First-principles data

[HSE06 on r2SCAN+rVV10 geometries] zinc and zirconium co-doped Al0.75Sc0.25N, hexagonal BN-like polymorph with planarity enforced, 8.33% and 8.33% of cation sites respectively, relaxed lattice parameters and positions (zero stress), one Al28Sc12Zr4Zn4N48 SQS, no configurational averaging (remark: not checked against measurements): valence band edge relative to the wurtzite VBM, with levels aligned at the anions = 0.63 eV, ΔE_c relative to wurtzite (anion-aligned) = -0.12 eV
[HSE06 on r2SCAN+rVV10 geometries] Mg/Hf co-doped zinc-blende AlN (12.5% Mg and 12.5% Hf, as fractions of cation sites), relaxed lattice parameters and positions (zero stress), one Al36Mg6Hf6N48 SQS, no configurational averaging (remark: not checked against measurements): valence band edge relative to the wurtzite VBM, with levels aligned at the anions = -0.28 eV, ΔE_c relative to wurtzite (anion-aligned) = -0.67 eV